We ran r2SCAN+rVV10 shifted to the HSE06 gap on KS2F9 (P-1) and found that its direct absorption onset at α = 1 μm⁻¹ is 5.59 eV, its calculated excess of the optical onset over the energy gap is 0.02 eV, its direct absorption onset at α = 10 μm⁻¹ is 5.59 eV, its absorption coefficient at 589 nm from direct transitions is 0.00 per μm and its ideal solar cell efficiency η (thickness L = 0.5 μm, direct absorption) is 0.0 %. We ran r2SCAN+U+rVV10 shifted to the HSE06 gap on InSnVF<sub>6</sub> (indium tin vanadium fluoride) (P1, No. 1) and found that its direct absorption onset at α = 1 μm⁻¹ is 3.10 eV, its calculated excess of the optical onset over the energy gap is 0.10 eV, its direct absorption onset at α = 10 μm⁻¹ is 4.73 eV, its absorption coefficient at 589 nm from direct transitions is 0.00 per μm and its ideal solar cell efficiency η (thickness L = 0.5 μm, direct absorption) is 2.6 %. We ran r2SCAN+U shifted to the HSE06 gap on NiO<sub>24</sub>P<sub>6</sub>Sn<sub>2</sub>Ti<sub>3</sub> (R3, No. 146) and found that its direct absorption onset at α = 1 μm⁻¹ is 3.93 eV, its calculated excess of the optical onset over the energy gap is 0.00 eV, its direct absorption onset at α = 10 μm⁻¹ is 4.15 eV, its absorption coefficient at 589 nm from direct transitions is 0.00 per μm and its ideal solar cell efficiency η (thickness L = 0.5 μm, direct absorption) is 0.1 %. We ran r2SCAN+rVV10 shifted to the HSE06 gap on ordered MgTe<sub>0.2</sub>Se<sub>0.8</sub> (I-4m2, No. 119) and found that its direct absorption onset at α = 1 μm⁻¹ is 3.42 eV, its calculated excess of the optical onset over the energy gap is 0.61 eV, its direct absorption onset at α = 10 μm⁻¹ is 4.51 eV, its absorption coefficient at 589 nm from direct transitions is 0.00 per μm and its ideal solar cell efficiency η (thickness L = 0.5 μm, direct absorption) is 2.5 %. We ran r2SCAN shifted to the HSE06 gap on CsGd2F7 (Cmmm) and found that its direct absorption onset at α = 1 μm⁻¹ is 8.85 eV, its calculated excess of the optical onset over the energy gap is 0.22 eV, its direct absorption onset at α = 10 μm⁻¹ is 9.54 eV, its absorption coefficient at 589 nm from direct transitions is 0.00 per μm and its ideal solar cell efficiency η (thickness L = 0.5 μm, direct absorption) is 0.0 %. We ran r2SCAN shifted to the HSE06 gap on BaInF₅ (Immm) and found that its direct absorption onset at α = 1 μm⁻¹ is 7.82 eV, its calculated excess of the optical onset over the energy gap is 0.63 eV, its direct absorption onset at α = 10 μm⁻¹ is 8.35 eV, its absorption coefficient at 589 nm from direct transitions is 0.00 per μm and its ideal solar cell efficiency η (thickness L = 0.5 μm, direct absorption) is 0.0 %. We ran r2SCAN+U shifted to the HSE06 gap on Sr3Mn2TiO9 (P-3m1) and found that its direct absorption onset at α = 1 μm⁻¹ is 3.17 eV, its calculated excess of the optical onset over the energy gap is 0.41 eV, its direct absorption onset at α = 10 μm⁻¹ is 3.30 eV, its absorption coefficient at 589 nm from direct transitions is 0.00 per μm and its ideal solar cell efficiency η (thickness L = 0.5 μm, direct absorption) is 2.9 %. When ordered Cs<sub>0.5</sub>Na<sub>0.5</sub>ClO<sub>4</sub> (R-3m, No. 166) is calculated with r2SCAN shifted to the HSE06 gap, the direct absorption onset at α = 1 μm⁻¹ is 8.81 eV, the calculated excess of the optical onset over the energy gap is 0.98 eV, the direct absorption onset at α = 10 μm⁻¹ is 9.03 eV, the absorption coefficient at 589 nm from direct transitions is 0.00 per μm and the ideal solar cell efficiency η (thickness L = 0.5 μm, direct absorption) is 0.0 %.